Computed values

At the DFT (r2SCAN) level, the W-Co-Ni compound WCoNi (No. 44) (remark: metallic, and in good metals electrons carry most of the heat) shows a Pugh's ratio B/G of 3.65, a longitudinal wave speed cL of 5.16 km s⁻¹, a shear-wave speed cs of 2.31 km s⁻¹, an average sound velocity of 2.61 km s⁻¹, a Debye temperature of 336 K and an amorphous limit of the lattice thermal conductivity of 1.0 W/mK.
According to DFT (r2SCAN), the yttrium iron tin carbide Y2Fe2Sn2C (No. 12) (remark: metallic, and in good metals electrons carry most of the heat) has a Pugh's ratio B/G of 2.05, a longitudinal wave speed cL of 4.73 km s⁻¹, a shear-wave speed cs of 2.57 km s⁻¹, an average sound velocity of 2.87 km s⁻¹, a Debye temperature of 319 K and an amorphous limit of the lattice thermal conductivity of 0.77 W/mK.
According to DFT (r2SCAN), the Cu-Au-In compound CuAuIn (No. 74) (remark: metallic, and in good metals electrons carry most of the heat) has a Pugh's ratio B/G of 3.59, a longitudinal wave speed cL of 3.49 km s⁻¹, a shear-wave speed cs of 1.57 km s⁻¹, an average sound velocity of 1.78 km s⁻¹, a Debye temperature of 204 K and an amorphous limit of the lattice thermal conductivity of 0.55 W/mK.
At the DFT (r2SCAN) level, the Co-Ni-Ir compound Co2Ni2Ir (No. 12) (remark: metallic, and in good metals electrons carry most of the heat) shows a Pugh's ratio B/G of 2.45, a longitudinal wave speed cL of 5.48 km s⁻¹, a shear-wave speed cs of 2.82 km s⁻¹, an average sound velocity of 3.15 km s⁻¹, a Debye temperature of 416 K and an amorphous limit of the lattice thermal conductivity of 1.2 W/mK.
At the r2SCAN+rVV10 level, erbium bismuthide (No. 225) (remark: metallic, and in good metals electrons carry most of the heat) shows a Pugh's ratio B/G of 1.58, a longitudinal wave speed cL of 3.35 km s⁻¹, a shear-wave speed cs of 1.96 km s⁻¹, an average sound velocity of 2.18 km s⁻¹, a Debye temperature of 208 K and an amorphous limit of the lattice thermal conductivity of 0.42 W/mK.
According to DFT (r2SCAN), the calcium palladium silicide Ca5Pd2Si (No. 140) (remark: metallic, and in good metals electrons carry most of the heat) has a Pugh's ratio B/G of 2.06, a longitudinal wave speed cL of 4.48 km s⁻¹, a shear-wave speed cs of 2.43 km s⁻¹, an average sound velocity of 2.71 km s⁻¹, a Debye temperature of 271 K and an amorphous limit of the lattice thermal conductivity of 0.59 W/mK.
At the DFT (r2SCAN) level, MgIrCuGa (F-43m) (remark: metallic, and in good metals electrons carry most of the heat) shows a Pugh's ratio B/G of 4.43, a longitudinal wave speed cL of 4.36 km s⁻¹, a shear-wave speed cs of 1.82 km s⁻¹, an average sound velocity of 2.05 km s⁻¹, a Debye temperature of 254 K and an amorphous limit of the lattice thermal conductivity of 0.76 W/mK.
According to DFT (r2SCAN), Ti2O(PO4)2·2H2O (No. 2) has a Pugh's ratio B/G of 1.80, a longitudinal wave speed cL of 5.77 km s⁻¹, a shear-wave speed cs of 3.26 km s⁻¹, an average sound velocity of 3.63 km s⁻¹, a Debye temperature of 484 K and an amorphous limit of the lattice thermal conductivity of 1.4 W/mK.
According to DFT (r2SCAN), Pd6SiSb2 (No. 189) (remark: metallic, and in good metals electrons carry most of the heat) has a Pugh's ratio B/G of 4.97, a longitudinal wave speed cL of 4.20 km s⁻¹, a shear-wave speed cs of 1.67 km s⁻¹, an average sound velocity of 1.90 km s⁻¹, a Debye temperature of 222 K and an amorphous limit of the lattice thermal conductivity of 0.65 W/mK.
At the DFT (r2SCAN) level, the V-Mo-Ru compound V4MoRu3 (No. 47) (remark: metallic, and in good metals electrons carry most of the heat) shows a Pugh's ratio B/G of 2.30, a longitudinal wave speed cL of 6.60 km s⁻¹, a shear-wave speed cs of 3.46 km s⁻¹, an average sound velocity of 3.87 km s⁻¹, a Debye temperature of 483 K and an amorphous limit of the lattice thermal conductivity of 1.3 W/mK.
At the DFT (r2SCAN) level, the Sc-Ni-Pd-Ga compound Sc3NiPd2Ga3 (No. 189) (remark: metallic, and in good metals electrons carry most of the heat) shows a Pugh's ratio B/G of 3.01, a longitudinal wave speed cL of 5.01 km s⁻¹, a shear-wave speed cs of 2.40 km s⁻¹, an average sound velocity of 2.70 km s⁻¹, a Debye temperature of 316 K and an amorphous limit of the lattice thermal conductivity of 0.84 W/mK.
At the DFT (r2SCAN) level, the Ba-Rh-Ga compound Ba4RhGa3 (No. 25) (remark: metallic, and in good metals electrons carry most of the heat) shows a Pugh's ratio B/G of 2.36, a longitudinal wave speed cL of 2.66 km s⁻¹, a shear-wave speed cs of 1.38 km s⁻¹, an average sound velocity of 1.55 km s⁻¹, a Debye temperature of 143 K and an amorphous limit of the lattice thermal conductivity of 0.29 W/mK.